Calculated properties

compound, symmetry, theory, average volume per atom [Å³ per atom]
ordered InTe0.5Se0.5, "P6_3mc, #186", r2SCAN+D3(BJ), 33